Computed values

SiH4 adsorbed on the clean Pd(111) surface, coverage 0.95 per nm², reacted: split into SiH (on Pd) and 3 × H (on Pd), 3 Si-H bonds opened by RPBE => shortest bond from adsorbate Si to surface Pd 2.25 Å